At the GGA-PBE level, the Ni₂B (101) surface [No. 140] (4.9 Å thick) shows a surface energy γ of 2.20 J m⁻². At the r²SCAN level, Ca₃AsPO₈ [No. 160] shows an effective mass of electrons of 0.52 m0. At the GGA-PBE level, TiVO₄ [No. 65] shows a N(E) within ~0.2 eV of EF of 0.492 states/eV per atom, a spin polarization ratio near the Fermi energy of 99.81 % and a maximum local spin moment of 0.946 Bohr magnetons. According to GGA-PBE, Ti₂GeSi₃ [No. 5] has a formation energy per atom of -0.50 eV/atom. According to Stillinger-Weber (force field), the (11-20) surface of HgZnS2 [P3m1] (8.0 Å film) has a surface energy γ of 0.87 J m⁻². At the GGA-PBE level, the (001) surface of B20 CoSi [P213] (4.4 Å film) shows a workfunction of 4.63 eV. Experiment gives CoSi (P213) a work function of 4.87 eV (polycrystal). At the PW91 level, the neutral vacancy (VTe) in trigonal Te [No. 152] (27-atom supercell, referenced to the pure elements) (remark: doubtful: it includes the strain energy of another functional's geometry) shows a formation enthalpy of 0.27 eV. When Te (P3121) is measured, the vacancy formation energy is 0.8 eV (single crystal, approximate, from quenched-in acceptor concentration attributed to vacancies, quenching). At the GGA-PBE level, niobium at the molybdenum position (NbMo) in WMoSSe₃ [No. 156] (1/4 substitution) (remark: doubtful: it includes the strain energy of another functional's geometry) shows a substitutional energy of -0.64 eV. At the PET-OMat-S (machine-learned potential) level, a neutral vacant gallium site (VGa) in a sheet of GaTe (36-atom supercell, Te-rich conditions) shows a formation enthalpy of 1.05 eV. According to GGA-PBEsol, BaEuTi₂O₆ [No. 123] has a formation energy per atom of -3.26 eV/atom. According to PET-MAD-S 1.6 (machine-learned potential), Li2Zn2SbP [P-4m2] has a Voigt–Reuss–Hill shear modulus of 40.01 GPa, a Young's modulus (Voigt–Reuss–Hill average) of 95.80 GPa, a ΔH_mix relative to LiZnP (F4̄3m) and LiZnSb (F4̄3m) of 42.30 meV per atom, a Poisson's ratio (Voigt–Reuss–Hill average) of 0.197, a longitudinal sound speed in the polycrystalline material of 4.844 km s⁻¹ and a transverse elastic wave velocity in the polycrystal of 2.975 km s⁻¹. According to PET-OMat-S (machine-learned potential), the Mg₂CdO₃ (101̄0) surface [No. 164] (10.6 Å thick) has a surface energy γ of 2.15 J m⁻².